When tetragonal TbNi4P2 [P42/mnm] is calculated with r2SCAN, the width of hyperbolic range is 0.00 eV.
When tetragonal ScNi2Sb2 [P4/nmm] is calculated with r2SCAN, the width of hyperbolic range is 0.00 eV.
When Ni12P5 [I4/m] is calculated with r2SCAN, the width of hyperbolic range is 0.00 eV.
When orthorhombic Mg6NiCu5 [Immm] is calculated with r2SCAN, the width of hyperbolic range is 0.00 eV.
When orthorhombic trinickel phosphide (Ni3P) [Pnma] is calculated with r2SCAN, the width of hyperbolic range is 0.00 eV.
We ran r2SCAN on orthorhombic PdCu5Ga2 [Pbam] and found that its width of hyperbolic range is 0.00 eV.
We ran r2SCAN on tetragonal Mg3Rh4Al [P4/mmm] and found that its width of hyperbolic range is 0.00 eV.
We ran r2SCAN on orthorhombic Pt3Ge2 [Pnma] and found that its width of hyperbolic range is 0.00 eV.
We ran r2SCAN on orthorhombic TaVB3 [Cmcm] and found that its width of hyperbolic range is 0.00 eV.
When tetragonal YbNi2Si2 [I4/mmm] is calculated with r2SCAN, the width of hyperbolic range is 0.00 eV.
We ran r2SCAN on tetragonal NiRh3Zn4 [P4/mmm] and found that its width of hyperbolic range is 0.00 eV.
We ran r2SCAN on orthorhombic NbMoB3 [Cmcm] and found that its width of hyperbolic range is 0.00 eV.
We ran r2SCAN on orthorhombic Sr2MgPt2Al [Ibam] and found that its width of hyperbolic range is 0.00 eV.
We ran r2SCAN on orthorhombic NiPd2Te2 [Ibam] and found that its width of hyperbolic range is 0.00 eV.
We ran r2SCAN on tetragonal diiron arsenide (Fe2As) [P4/nmm] and found that its width of hyperbolic range is 0.00 eV.
When orthorhombic Ca2In3Sn3 [Pmmm] is calculated with r2SCAN, the width of hyperbolic range is 0.00 eV.